{"compound": "surface reaction CHCCHCCHCHO* + O* ⟶ CHCCHCCHCO* + OH* on the Ru(0001) slab", "method": "optB88-vdW//rev-vdW-DF2", "remark": "not checked against measurements", "reaction energy for separately adsorbed reactants and products [eV]": 0.26}
{"compound": "decomposition of surface-bound Ta(C2H4)Br4 to surface-bound TaBr4 and C2H4 on aluminum-terminated Al3Ta(110)", "method": "r2SCAN+rVV10//rev-vdW-DF2", "remark": "this method puts whole depositions too far uphill", "reaction energy for separately adsorbed reactants and products [eV]": -0.40}
{"compound": "hydroxylated α-Al2O3(1-102), with 4.1 terminal OH and 4.1 bridging OH per nm²", "system": "etch step *Al + *OH + HBr(g) → *Al-Br + H2O(g) (HBr turning OH into H2O), periodic surface cell, 1.22 nm² in area", "method": "HSE06-D3(BJ)//r2SCAN+rVV10", "remark": "not checked against measurements", "net reaction energy including product desorption, relative to the separated reactants [eV]": -0.22, "best-site net reaction energy including product desorption, relative to the separated reactants [eV]": -0.56, "reaction energy to the adsorbed products, referenced to the separated reactants, excluding desorption [eV]": -1.75}
{"compound": "elementary step Mo(NH)F3* → MoNF3* + H* on β-Mo2N(001) (Mo/N termination)", "method": "RPBE//rev-vdW-DF2", "remark": "this method puts whole depositions too far uphill", "reaction energy for separately adsorbed reactants and products [eV]": 0.03}
{"compound": "Ni(acac)2 + O → Ni(CH3C(O)CHC(CH2)O)(acac) + OH (all species adsorbed on Ni(111))", "system": "acac: acetylacetonate", "method": "rev-vdW-DF2", "remark": "this method puts whole depositions too far uphill", "reaction energy for separately adsorbed reactants and products [eV]": -0.08}
{"compound": "reaction Si2H6* → SiH3SiH2* + H* on Ni/Si-terminated NiSi(111) precovered with 1.9 acac per nm²", "system": "1.54 nm² cell, acac: acetylacetonate", "method": "optB88-vdW//rev-vdW-DF2", "remark": "not checked against measurements", "reaction energy for separately adsorbed reactants and products [eV]": -0.96}
{"compound": "reaction tmm* → CH2C(CH)CH2* + H* on Ru/Si-terminated CsCl-type RuSi(110)", "system": "tmm: trimethylenemethane", "method": "optB88-vdW//rev-vdW-DF2", "remark": "not checked against measurements", "reaction energy for separately adsorbed reactants and products [eV]": 0.70}
{"compound": "β-Si3N4(0001) with a mixed termination of Si-H at 6.0 nm⁻² and NH at 6.0 nm⁻²", "system": "reaction Si-H* + BuSH → Si-SBu* + H2 (BuSH = butanethiol), 1.50 nm² of surface per supercell", "method": "r2SCAN+rVV10", "remark": "not checked against measurements", "adsorbed-product state energy with respect to the isolated reactants [eV]": -0.75, "energy of the separated products relative to the separated reactants [eV]": -0.69, "ΔE_des (gaseous product) [eV]": 0.06}
{"compound": "α-cristobalite SiO2(101) surface with 4.9 Cl atoms per nm²", "system": "reaction Ru(tmm)(CO)3 → Ru(tmm)(CO)2* + CO (Ru(tmm)(CO)3 = tricarbonyl(trimethylenemethane)ruthenium), 1.63 nm² of surface per supercell", "method": "HSE06-D3(BJ)//r2SCAN+rVV10", "remark": "not checked against measurements", "adsorbed-product state energy with respect to the isolated reactants [eV]": 1.07, "energy of the separated products relative to the separated reactants [eV]": 1.24, "ΔE_des (gaseous product) [eV]": 0.16}
{"compound": "reaction Ti(N(CH3)2)2* → Ti(N(CH3)2)* + N(CH3)2* on Si-terminated C54-TiSi2(111)", "method": "rev-vdW-DF2", "remark": "this method puts whole depositions too far uphill", "reaction energy for separately adsorbed reactants and products [eV]": -0.05}
{"compound": "clean copper (111) surface", "system": "reaction C2H3O2* + NH3 → AcOH + NH2* at a full inhibitor layer of acetic acid (bound by AcOH → C2H3O2* + ½ H2; 6.7 per nm²), 1.48 nm² of surface per supercell", "method": "r2SCAN+rVV10", "remark": "this method missed its lab check on layers' densities and losses", "annealed-surface reaction energy, separated reactants to separated products [eV]": 0.74}
{"compound": "the reaction MoO(acac)* → Mo(acac)* + O* on Mo(321)", "system": "acac: acetylacetonate", "method": "RPBE//rev-vdW-DF2", "remark": "this method puts whole depositions too far uphill", "reaction energy for separately adsorbed reactants and products [eV]": 0.39}
{"compound": "F-terminated amorphous HfO2 (6.7 F nm⁻²)", "system": "reaction F* + BuSH → SBu* + HF (BuSH = butanethiol), 1.19 nm² of surface per supercell", "method": "ωB97M-V//r2SCAN+rVV10", "remark": "not checked against measurements; one patch of a glass that a learned potential made; other bonds change too; the slab has a lower form", "adsorbed-product state energy with respect to the isolated reactants [eV]": -0.66, "energy of the separated products relative to the separated reactants [eV]": 0.43, "ΔE_des (gaseous product) [eV]": 1.09}
{"compound": "a-SiN:H with 20 at.% H (Si44N62H26 model)", "system": "reaction Si-H + CH3OH → Si-OCH3 + H2 of one molecule with one Si-H bond, at one Si–H bond of length 1.49 Å chosen for an energetically low product, with nearest neighbours 1 H and 3 N for the attacked atom and 1 Si for the leaving atom", "method": "rev-vdW-DF2 on r2SCAN+rVV10 geometries", "remark": "the same calculation in r2SCAN+rVV10 missed its lab check on reaction energies; the glass is a bond-switching model", "reaction energy ΔE (from the isolated molecule and bare glass, byproduct released as gas, negative if favorable) [eV]": -1.49}
{"compound": "surface reaction CHC(O)CHC(C)O* + O* ⟶ CC(O)CHC(C)O* + OH* on the Rh(211) slab", "method": "rev-vdW-DF2", "remark": "not checked against measurements", "reaction energy for separately adsorbed reactants and products [eV]": -0.70}
{"compound": "the reaction PF* → F* + P* on Al/Ni-terminated NiAl(110)", "method": "RPBE//rev-vdW-DF2", "remark": "not checked against measurements", "reaction energy for separately adsorbed reactants and products [eV]": -0.66}